We ran PBEsol on Hg2SeS in P-4m2 (2 + 2 superlattice) and found that its mean atomic volume is 27.2 Å³ per atom.
We ran PBEsol on CrIrCo in P21/m and found that its mean atomic volume is 11.7 Å³ per atom.
When L12 trinickel silicide is calculated with LAK, the mean atomic volume is 10.8 Å³ per atom.
We ran HSE12s on trigonal AgAuIn4 in P-3m1 (4/4 superlattice) and found that its mean atomic volume is 22.9 Å³ per atom.
When Hf4Co2NiPd in Pmm2 (1 + 1 superlattice) is calculated with PET-OMat-S (machine-learned potential), the mean atomic volume is 16.7 Å³ per atom.
When rhombohedral C3Nb2Ta2 in R-3m (2/2 superlattice) is calculated with HSE06, the mean atomic volume is 12.3 Å³ per atom.
We ran PBEsol on orthorhombic HfPV2 in Cmcm and found that its mean atomic volume is 14.5 Å³ per atom.
When orthorhombic AgCa2N in Cmcm is calculated with SG4, the mean atomic volume is 19.8 Å³ per atom.